crystal & space group & system & functional & band gap of the paramagnetic state from DMFT [eV] & DMFT mass enhancement & long-lived local magnetic moment (DMFT) [μ_B] & instantaneous local moment (DFT+DMFT) [μ_B] \\
\hline
Hf$_2$TiN$_3$ & P$\bar{3}$m1 & double counting: following, bands: r2scan, kelvin: 600 & r2SCAN+DMFT at 600 K, paramagnetic & 0.0 & 1.12 & 0.12 & 1.438 \\